DFT results

We ran PBEsol on TiWO5 (space group I4mm) (remark: doubtful: it includes the strain energy of another functional's geometry) and found that its formation energy is -2.41 eV/atom.
We ran MACE-MPA-0 (machine-learned potential) on NbSnS4 (space group C2/m) (remark: doubtful: it includes the strain energy of another functional's geometry) and found that its formation energy is -0.61 eV/atom.
We ran PW91 on ordered Ge0.375Si0.625 (space group P3m1) (remark: doubtful: it includes the strain energy of another functional's geometry) and found that its formation energy is 0.03 eV/atom.
We ran rVV10 on Ca2SnGeF8 (space group P4mm) and found that its formation energy is -3.11 eV/atom.
When In4AlAs2Sb3 (space group Cm) is calculated with PBE+D3(BJ), the formation energy is -0.12 eV/atom.
When Zr4In2CN (space group P-3m1) is calculated with PBE (remark: doubtful: it includes the strain energy of another functional's geometry), the formation energy is -0.93 eV/atom.
When LiAuTa2O6 (space group R3) is calculated with WC (remark: doubtful: it includes the strain energy of another functional's geometry), the formation energy is -2.21 eV/atom.
When LuCeSn6 (space group P4/mmm) is calculated with SevenNet-0 (machine-learned potential), the formation energy is -0.45 eV/atom.
We ran vdW-DF-cx on ScNb2VB4 (space group P1) (P1-type order, 50% pairs of dissimilar atoms) (remark: doubtful: it includes the strain energy of another functional's geometry) and found that its formation energy is -0.72 eV/atom.
We ran r2SCAN on SnSi5Ge6 (space group P-4m2) and found that its formation energy is 0.05 eV/atom.
We ran MACE-MPA-0 (machine-learned potential) on Mn2Pt3Ni3 (space group P4mm) and found that its formation energy is -0.25 eV/atom.
We ran r2SCAN+D3(BJ) on GaB7P8 (space group Pmm2) and found that its formation energy is 0.08 eV/atom.